Simulation summary

PBEsol run on Cu diffusion along the coincidence interface of Ru(0001) with Al-terminated α-Al2O3(0001), matched at 3:1 surface cells, rotated by 30°, Al2O3 strained by -1.6% and -1.6% (remark: the same calculation in r2SCAN missed its lab check; an idealized interface; the cell's two interfaces act on each other across the thin layer) finished: migration barrier of the pair of substitutional Cu and a vacancy on Ru sites (along [2-1-10]) = 2.30 eV, migration barrier of the pair of substitutional Cu and a vacancy on Ru sites (along [01-10]) = 2.30 eV, migration barrier of the Cu interstitial or interstitialcy (along [2-1-10]) = 1.30 eV, migration barrier of the Cu interstitial or interstitialcy (along [01-10]) = 1.30 eV
PBEsol run on interfacial diffusion of Cu at the Ru(0001)/TiN(111) coincidence interface with N-terminated TiN, matched at 16:13 surface cells, rotated by 13.9°, TiN strained by 0.3% and 0.3% (remark: the same calculation in r2SCAN missed its lab check; an idealized interface; not relaxed in its magnetic state) finished: migration barrier of the pair of substitutional Cu and a vacancy on Ru sites (along [2-1-10]) = 2.48 eV, migration barrier of the pair of substitutional Cu and a vacancy on Ru sites (along [01-10]) = 2.48 eV